| compound | symmetry | method | mean nearest-neighbour (NN) distance of lanthanum for a coordination number of 8 [Å] | mean nearest-neighbour (NN) distance of yttrium for a coordination number of 8 [Å] |
|---|---|---|---|---|
| NbTaYLaO8 | C2 | HSE06 | 2.472 | 2.394 |